Calculated properties

* ordered In0.25Ga0.75Te0.5S0.5 [P3m1], neutral vacant Ga site (VGa) (site 2 of 3), 32-atom supercell, elemental reference states: PBE+D3(BJ) formation energy 2.20 eV
* CoNiAs2 [P-3m1]: GGA-PBEsol (remark: doubtful: it includes the strain energy of another functional's geometry) formation energy -0.31 eV/atom
* Al4B4N4AsP3 [P-6m2]: mBJ mean electron effective mass 0.16 m_e
* elemental iron, thin film exposing the (110) face, ca. 14 Å thick, outermost iron exchanged for nickel: LDA net magnetic moment 1.74 μB/atom
* PtPdTe2Se2 [Pm], P atom occupying a Te lattice site (PTe) (next to 2 Pd and 1 Pt), 1-in-8 replacement: r²SCAN density of states within about 0.4 eV of the Fermi level 0.310 states/eV per atom
* KSbS2(001) surface [C2/c], 11.9 Å thick film: GGA-PBE mean distance to the nearest neighbour 2.630 Å, distance between the film's outermost nuclei 9.249 Å, shortest distance between two atoms 2.368 Å
* InAlNSb [P3m1]: GGA-PBEsol volume 21.4 Å³/atom
* PdPt3Ge2Si2 [Pm]: GGA-PBE density of states within about 0.4 eV of the Fermi level 0.273 states/eV per atom, energy of mixing from Pd2GeSi and Pt2GeSi in the Pmn21 structure -12.74 meV/atom
* Co2Ir7Ag2Cu [Pm]: GGA-PBEsol density 17.63 g/cm³, mean distance to the nearest neighbour 2.587 Å, lattice constant a 6.296 Å, lattice constant b 2.707 Å, lattice constant c 9.987 Å, β of the conventional cell 105.3 °
* rock-salt scandium monocarbide(001) surface, 4.6 Å thick film: r²SCAN work function 4.64 eV
* monteponite (cadmium(II) oxide), (001) surface, 9.4 Å thick film: SevenNet-l3i5 (machine-learned potential) surface energy 0.53 J/m2; vs measured: CdO (Fm-3m): mean surface energy 0.5 J/m² (rough surface enthalpy from heat of dissolution of powder, heat of solution calorimetry)
* Mo [Im-3m]: revPBE density of states within about 0.4 eV of the Fermi level 0.653 states/eV per atom
* ordered Mg0.5Zn0.5O [Cm], Cu atom occupying a Zn lattice site (CuZn), biaxially strained by -1.5% in the (10-10) plane ({211} in cubic notation), substituted fraction 1/9: GGA-PBE net spin moment of the cell 1 μB, largest spin moment on one atom 0.726 μB
* tetragonal barium dioxide, Cl atom occupying an O lattice site (ClO), doped with 25% chlorine: LDA net spin moment of the cell 1 μB, largest spin moment on one atom 0.417 μB
* Zn3SSeTe [P3m1], neutral vacant Zn site (VZn) (next to 1 S and 3 Se), 36-atom supercell, elemental reference states: PET-OMat-S (machine-learned potential) formation energy 2.75 eV
* CsBi2 [Fd-3m]: WC (remark: doubtful) density of states within about 0.4 eV of the Fermi level 0.599 states/eV per atom
* β-gallium monosulfide [P63/mmc], neutral Ga-on-S antisite (GaS), +0.8% biaxial (0001) strain, 32-atom supercell, Ga-rich conditions: PET-OMat-S+D3(BJ) (machine-learned potential) formation energy 2.12 eV
* Ga3AsSb2 [I-4m2], neutral Sb-on-Ga antisite (SbGa) (next to 4 Sb), 30-atom supercell, elemental reference states: GGA-PBE (remark: doubtful: it includes the strain energy of another functional's geometry) formation energy 2.24 eV
* FeCu4Al5 [P4/mmm]: PET-OMat-S (machine-learned potential) shear modulus (Hill average) 43.35 GPa, Young's modulus (Hill average) 116.8 GPa, elastic constant C11 168.4 GPa, elastic constant C12 112.9 GPa, elastic constant C13 117.4 GPa, elastic constant C33 131.1 GPa
* B1 yttrium monobismuthide(001) surface, 12.7 Å thick film: GGA-PBE mean distance to the nearest neighbour 3.121 Å, distance between the film's outermost nuclei 9.833 Å, shortest distance between two atoms 3.068 Å
* CGeSi14 [P-42m]: GGA-PBE lattice constant a 5.356 Å, lattice constant c 10.65 Å
* V3TaNb2C6 [P-6]: GGA-PBEsol density 7.413 g/cm³, mean distance to the nearest neighbour 2.038 Å, lattice constant a 5.140 Å, lattice constant c 5.791 Å, mean distance from Ta to its 6 nearest neighbours 2.225 Å, mean distance from Nb to its 6 nearest neighbours 2.162 Å
* SiC [Imm2], N substituting for C, under +2.25% of biaxial strain in the (110) plane, 6.25% N: RPBE calculated widest gap near the Fermi level 0.976 eV, calculated gap between filled and empty levels 0.000 eV; vs measured: undoped SiC (6H): band gap 3.03 eV (indirect; same value listed for 0 K and room temperature)
* InGaAl4N6 [Cm], O atom occupying a N lattice site (ON) (site 1 of 6), 1-in-24 replacement: r²SCAN substitution energy -0.49 eV
* FeRu3 [P63/mmc], (0001) surface, 4.2 Å film: GGA-PBEsol (remark: doubtful) mean distance to the nearest neighbour 2.414 Å, distance between the film's outermost nuclei 1.970 Å, shortest distance between two atoms 2.414 Å
* WMo [Cmmm], (010) surface, 6.7 Å film: GGA-PBE surface energy 3.13 J/m2
* ordered Ga0.8Al0.2P0.8As0.2 [R3m]: SevenNet-l3i5 (machine-learned potential) (remark: without LO-TO splitting) highest zone-center phonon frequency 407 cm-1
* ordered ZnIn0.5Al1.5O4 [P1], neutral vacant O site (VO) (site 8 of 8), 28-atom supercell, elemental reference states: MACE-MPA-0 (machine-learned potential) formation energy 4.53 eV
* Mo4Al2CN [P-3m1], Zn atom occupying an Al lattice site (ZnAl), doped with 12.5% zinc: GGA-PBE (remark: doubtful: the cells may differ in a second way, such as a distortion that only some of them made, so their differences needn't come from the stated change) density of states within about 0.4 eV of the Fermi level 0.703 states/eV per atom
* ordered PdSi0.5Ge0.5 [P21]: GGA-PBE volume 15.8 Å³/atom
* ordered Zn0.25Cd0.75Te0.25Se0.5S0.25 [Cm]: PBE+D3 (remark: doubtful: it includes the strain energy of another functional's geometry) energy of mixing from Zn4TeSe2S and Cd4TeSe2S in the P-42m structure 6.592 meV/atom
* Bi3SbSe3Te3 [Cm], (010) surface, 6.3 Å film: SCAN (remark: doubtful: it includes the strain energy of another functional's geometry) surface energy 0.36 J/m2